Simulation summary

r²SCAN run on amorphous oxide with a metal composition of In:Ga:Zn = 3:2:1, O atom (bonded to 3 In and 1 Zn; 2.36 Å from the defect) at interstitial H (charge -1; as H on metal; nearest metals In at 1.9 Å, In at 1.9 Å, Zn at 2.7 Å, In at 3.2 Å and In at 3.3 Å) (remark: not checked against measurements; a learned potential made the glass; usually not the lowest form at this charge; without the cell's charged background, about 0.2 eV higher per unit of positive charge; with the core hole its sign may differ) finished: initial-state O 1s binding-energy shift (relative to its element's mean in the defect-free film) = 0.31 eV, initial-state O 1s binding-energy shift (relative to the same atom without the defect) = -0.42 eV
rev-vdW-DF2 run on reaction Al(CH3CH(CH2)CH3)2(Cp)* → Al(CH3CH(CH2)CH3)(Cp)* + CH3CH(CH2)CH3* on Al-terminated RuAl(100) (remark: this method missed its lab check) finished: activation barrier from the adsorbed reactant = 0.74 eV, energy of the transition state relative to the gas-phase reactant = -1.10 eV
rev-vdW-DF2 run on reaction Ti(N(CH3)2)N* → Ti(N(CH3)2)* + N* on N/Ti-terminated TiN(100) finished: Ti-N distance in the transition state (breaking bond) = 3.36 Å, magnitude of the transition state's imaginary frequency (rigid slab) = 101 cm-1, net Bader charge on the adsorbate in the transition state = -0.47 e, zero-point correction to the forward barrier = -0.06 eV
ωB97M-V//ωB97X-D3(BJ) run on metathesis reaction NbCl5 + SiH2Cl2 → NbHCl4 + SiHCl3 in the gas phase (remark: not checked against measurements) finished: reaction enthalpy at 298 K = -1.2 kJ/mol, Gibbs energy of reaction at 100 °C and 1 bar = -4.9 kJ/mol, Gibbs energy of reaction at 200 °C and 1 bar = -6.2 kJ/mol, Gibbs energy of reaction at 300 °C and 1 bar = -7.5 kJ/mol, Gibbs energy of reaction at 400 °C and 1 bar = -8.8 kJ/mol
r²SCAN ΔSCF run on underdense amorphous InGaZnO4 of density 5.24 g/cm³, O atom (of a hydroxyl; neighbours In at 2.11 Å (which has 5 O), Zn at 2.17 Å (4 O), Zn at 2.19 Å (4 O); H at 0.973 Å; 0.97 Å from the defect) at interstitial H (charge +1; as a hydroxyl; nearest metals In at 2.6 Å, Zn at 2.7 Å, Zn at 2.7 Å, Zn at 2.7 Å and Ga at 3.3 Å) (remark: a learned potential made the glass; without the cell's charged background, about 0.2 eV higher per unit of positive charge) finished: core-level O 1s binding-energy shift (relative to its element's mean in the defect-free film) = 2.01 eV
rev-vdW-DF2 run on single Cs atom on unsupported 1H-phase TaS2 monolayer with one Ta atom removed, where it lands, in a periodic sheet of 47 atoms finished: work function (on the atom's side) = 4.27 eV
r²SCAN+rVV10//rev-vdW-DF2 run on the reaction NH* + O* → OH* + N* on Ni(111) (remark: not checked against measurements) finished: reaction energy (each species adsorbed separately) = 0.40 eV
PBEsol on HSE06 geometries run on zinc-blende InP, O at the P position (O_P), charge 0, spin 1/2, about Td symmetry, nucleus: P with 4 In at 2.56 Å, 10.22 Å from the atom with the most spin, mean of 4 alike finished: net spin on the atom (in its Voronoi cell) = 0.001 electrons